- Al1 Ba1 La1 O5 Sr1 (Pbcm): HSE06 volume 15.0 Å³ per atom